Task: estimate the r2SCAN+rVV10 result for C12H32Br2CoO10 [P-1, no. 2].
Answer: net magnetization 0.00 μB/atom

Q: What does r2SCAN give for Y2Zn5Al3 [Ibam, no. 72]?
A: The reflectance dip wavelength is 600 nm and the reflectance R(λ_dip) is 51 %.